Within DFT (PBEsol), VNi$_2$Ga (space group P4/mmm, no. 123) is found to have a formation energy of -0.29 eV per atom.
Within HSE06 hybrid DFT, Cu2Ga2Sn (space group P-3m1) is found to have a volume of 17.7 Å³ per atom.
TiZn$_2$Ga (space group P4/mmm, no. 123) was studied in vdW-DF2, where its formation energy equals -0.20 eV per atom.
ScCoIr2B2 (space group Cccm) (+1% biaxial strain in the (010) plane) was studied in BLYP, where its density of states within about 0.4 eV of the Fermi level equals 0.472 states/eV per atom.
BeCdMgSe4Zn (space group I-4) was studied in MACE-MPA-0 (machine-learned potential), where its elastic constant C44 equals 33.36 GPa, its Poisson's ratio (Hill average) equals 0.308, its longitudinal speed of sound in a polycrystal equals 4.344 km/s, its transverse speed of sound in a polycrystal equals 2.288 km/s and its elastic Debye temperature equals 263.8 K.
indium suboxide (space group P6$_3$mc, no. 186) (fixed Sc$_2$O cell) was studied in MACE-MPA-0 (machine-learned potential), where its lowest optical phonon at the zone centre (negative if imaginary) equals -134.8 cm⁻¹.
Within GW (G0W0@HSE06), Ga$_3$BP$_4$ (space group R3m, no. 160) (under uniaxial strain of -2% in the [0001] direction) is found to have a computed band gap of 1.76 eV.
monoclinic cobalt diarsenide (uniaxial [010] strain of +1%, laterally clamped) was studied in LC-ωPBE, where its computed band gap equals 3.86 eV. Experiment gives unstrained CoAs2 (P21/c) a band gap of 0.35 eV (thermal gap, approximate).
Within PET-OMAD-S (machine-learned potential), MgZn$_2$SSe$_2$ (space group I$\bar{4}$m2, no. 119) (+1% biaxial strain parallel to (100)) is found to have an energy relative to the unstrained cell of 1.554 meV/atom and a mean in-plane stress, positive in tension of 1.097 GPa.
Within GW (G0W0@r2SCAN), BaSrAgBi (space group F$\bar{4}$3m, no. 216) (+4.5% biaxial strain in (111), no Poisson relaxation) is found to have a computed smallest direct gap of 0.647 eV.
Within r2SCAN meta-GGA, ScAlN$_2$ (space group P4/mmm, no. 123) (-2.4% biaxial strain parallel to (001)) is found to have an energy relative to the unstrained cell of 18.82 meV/atom and a mean in-plane stress, positive in tension of -12.99 GPa.
Within PET-OMat-S (machine-learned potential), TiNbMoZn (space group P4mm) (-3% uniaxial strain along [001]) (remark: without LO-TO splitting) is found to have a highest zone-center phonon frequency of 273 cm⁻¹.
YCu2As2 (space group P-3m1) was studied in DFT (PBEsol), where its density of states within about 0.2 eV of the Fermi level equals 0.433 states/eV per atom, its elastic constant C11 equals 164.6 GPa, its elastic constant C12 equals 62.98 GPa, its elastic constant C13 equals 78.92 GPa, its elastic constant C33 equals 139.0 GPa and its elastic constant C44 equals -3.51 GPa.
Zn3S2Te (space group I-4m2) (-1.5% uniaxial strain along [001]) was studied in r2SCAN-L, where its volume equals 22.3 Å³ per atom.
Sc$_6$Ag$_4$AlIn (space group I4/mmm, no. 139) was studied in DFT (PBEsol) (remark: without LO-TO splitting), where its highest zone-center phonon frequency equals 275 cm⁻¹.
Be2Br3I (space group Cm) was studied in HSE06+D3, where its computed smallest direct gap equals 6.191 eV.